NaCu3Se2 [P-3m1]
functional: HSE06
volume: 24.0 Å³ per atom

Ca2PtO4 [Cmmm]
functional: SG4
hole mass (harmonic mean over directions): 1.684 m_e

PtTe2 [Pnnm]
functional: r2SCAN
density: 9.577 g/cm³
mean distance to the nearest neighbour: 2.723 Å
lattice constant a: 5.579 Å
lattice constant b: 6.723 Å
lattice constant c: 4.163 Å
mean distance from the Pt site to its 6 nearest neighbours: 2.734 Å
observed: PtTe2 (moncheite, P-3m1): density 10.16 g/cm³

LiRuBr$_4$ [I$\bar{4}$, #82]
functional: HSE06
remark: doubtful: a missing or small moment may come from starting with too little spin, or none
lowest optical phonon at the zone centre (negative if imaginary): -42.65 cm⁻¹